First-principles data

* Pt3Se4Te2 in Cm, isolated sheet, 1L nanosheet: HISS+SOC (remark: doubtful: this k-mesh is coarse for a metal) E_vac − E_VBM 5.3 eV
* HfZrWTiTe8 in C2: HSE06 calculated band gap 0.0 eV
* Cs3Bi2Br9 perovskite, Cl incorporated on the Br sublattice (next to 1 Bi), 1 out of 18: WC (remark: doubtful: it includes the strain energy of another functional's geometry) energy of substitution -0.3 eV
* Al5P2Sb3 in Imm2, (100) surface, 4.2 Å film: r²SCAN E_vac − E_VBM 5.7 eV
* Mg4Pt2InAl (11-20) in P-6m2, thickness t = 9.0 Å: HSEsol N(E) within ~0.2 eV of EF 0.356 states/eV per atom
* AlB6N4P3 in R3m, Ge incorporated on the B sublattice (site 2 of 6), 16.7% Ge substitution: GGA-PBEsol N(E) within ~0.4 eV of EF 0.089 states/eV per atom
* KTaO3 in Pm-3m, S incorporated on the O sublattice, 2.38% S substitution: DD-r²SCANH calculated width of the largest electronic gap close to EF 3.448 eV, calculated electronic gap between occupied and empty levels 3.448 eV [lab value: undoped KTaO3 (perovskite, Pm-3m): band gap = 3.5 eV]
* SrPt2Ge in P63/mmc: r²SCAN N(E) within ~0.2 eV of EF 0.457 states/eV per atom